DFT results

r2SCAN+rVV10 run on monoclinic TiP3N6 (space group C2/c, no. 15) finished: cell volume per atom = 10.6 Å³ per atom